DFT results

compound; space group; system; theory; remark; result
orthorhombic iron tetraboride; -; -; rSCAN; doubtful; density of states within about 0.4 eV of the Fermi energy 0.268 states/eV per atom
TaWCo₆; P6̄m2; Pt atom occupying a Co lattice site (PtCo) (site 1 of 2), with 16.7% platinum; PBE; -; "density of states within about 0.4 eV of the Fermi energy 0.762 states/eV per atom; DOS spin polarization near E_F -11.53 %; total magnetic moment per cell 1.739 μB; largest local magnetic moment (spin contribution) 0.521 μB"
metallic silver; R3̄m; substitutional Au dopant (AuAg) (site 1 of 2), with 3.7% gold; PBEsol; -; density of states within about 0.4 eV of the Fermi energy 0.260 states/eV per atom
WC-type niobium(III) nitride; -; neutral Nb-site vacancy (VNb), 36-atom host supercell; PBE+rVV10L; -; density of states within about 0.4 eV of the Fermi energy 0.212 states/eV per atom
CuIn₂O₄; Fd3̄m; neutral O interstitial (Oᵢ), 28-atom host supercell; PBE; doubtful; "density of states within about 0.4 eV of the Fermi energy 0.386 states/eV per atom; DOS spin polarization near E_F -54.60 %"
VWS2Se2; -; sheet; r2SCAN; doubtful; density of states within about 0.4 eV of the Fermi energy 0.452 states/eV per atom
SrCuO2; Cmcm; P substituting for O (3-fold site), 25% P; LDA; -; density of states within about 0.4 eV of the Fermi energy 0.285 states/eV per atom
WCuAl₄; Cmme; -; PBEsol; -; density of states within about 0.4 eV of the Fermi energy 0.453 states/eV per atom
CuZnO₂; P3m1; neutral Cu-site vacancy (VCu), 36-atom host supercell; LDA; -; density of states within about 0.4 eV of the Fermi energy 0.605 states/eV per atom
LiMoC₂; R3̄m; Bi atom occupying a Mo lattice site (BiMo), 1 of 7 replaced; LDA; doubtful: the cells may differ in a second way, such as a distortion that only some of them made, so their differences needn't come from the stated change; density of states within about 0.4 eV of the Fermi energy 0.491 states/eV per atom
AlB2-type zirconium boride; P6/mmm; Hf atom occupying a Zr lattice site (HfZr), 1 of 8 replaced; MS2; -; density of states within about 0.4 eV of the Fermi energy 0.095 states/eV per atom
YPbPSe; P4/mmm; -; PBE; -; density of states within about 0.4 eV of the Fermi energy 0.068 states/eV per atom
ordered Sn₀.₅Si₁.₅GeC; Pm; -; PBEsol; -; density of states within about 0.4 eV of the Fermi energy 0.075 states/eV per atom
TaW₂N₃; P6̄m2; neutral Ta-on-W antisite defect (TaW), 24-atom host supercell; LDA; -; density of states within about 0.4 eV of the Fermi energy 0.418 states/eV per atom
ZrTi₂C₃; P3̄m1; neutral C-site vacancy (VC) (next to 6 Ti), 24-atom host supercell; PBE; -; density of states within about 0.4 eV of the Fermi energy 0.254 states/eV per atom
CrB-type calcium monosilicide; -; Ga atom occupying a Si lattice site (GaSi), with 12.5% gallium; PBEsol; -; density of states within about 0.4 eV of the Fermi energy 0.405 states/eV per atom
ThGeSe; I4/mmm; neutral H interstitial, 30-atom cell; PBEsol; -; density of states within about 0.4 eV of the Fermi energy 0.221 states/eV per atom
HfSnS₄; -; freestanding sheet; PBE; -; density of states within about 0.4 eV of the Fermi energy 0.068 states/eV per atom
ScNbS₂Se₂; P3m1; Bi atom occupying a Se lattice site (BiSe) (next to 3 Nb), 1 of 8 replaced; PBE; -; density of states within about 0.4 eV of the Fermi energy 0.476 states/eV per atom
R8 elemental tin; R3̄; -; PBEsol; -; density of states within about 0.4 eV of the Fermi energy 0.262 states/eV per atom
AlB2-type niobium diboride; -; neutral B interstitial (Bᵢ), 24-atom host supercell; AM05; -; density of states within about 0.4 eV of the Fermi energy 0.295 states/eV per atom
NbPS; Immm; neutral P-site vacancy (VP), 30-atom host supercell; PBEsol; doubtful; density of states within about 0.4 eV of the Fermi energy 0.507 states/eV per atom
NaAlSi; Cmme; neutral Na interstitial (Naᵢ), biaxial ε_∥ = -1% on (110), 24 atoms/cell; PBE; -; density of states within about 0.4 eV of the Fermi energy 0.161 states/eV per atom
HfTaPtSe₆; -; freestanding sheet; PBE; doubtful; density of states within about 0.4 eV of the Fermi energy 0.378 states/eV per atom
ordered In₀.₃₇₅Ga₀.₁₂₅Al₀.₅; Pm; -; PBEsol; -; density of states within about 0.4 eV of the Fermi energy 0.404 states/eV per atom
HfTaSi₂; P4/mmm; -; PBEsol; -; density of states within about 0.4 eV of the Fermi energy 0.507 states/eV per atom
WRuIr2O8; Cmmm; -; LDA; -; density of states within about 0.4 eV of the Fermi energy 0.404 states/eV per atom
ZrTi₂N₃; P3̄m1; -; LDA; -; density of states within about 0.4 eV of the Fermi energy 0.372 states/eV per atom
C14 Laves phase Be₂Cr; -; -; PBE; doubtful; density of states within about 0.4 eV of the Fermi energy 0.374 states/eV per atom
MnCoAlSi; F4̄3m; Ge atom occupying a Si lattice site (GeSi), 1 of 8 replaced; PBEsol; doubtful; density of states within about 0.4 eV of the Fermi energy 0.690 states/eV per atom
scandium(III) nitride; I4/mmm; O atom occupying a N lattice site (ON), -1% (001) epitaxial strain, dopant fraction 1/16; PBEsol; -; density of states within about 0.4 eV of the Fermi energy 0.069 states/eV per atom
Hf₂Ti₂NbN₅; Imm2; neutral Hf-site vacancy (VHf) (site 1 of 2), 50-atom host supercell; PBEsol; -; density of states within about 0.4 eV of the Fermi energy 0.382 states/eV per atom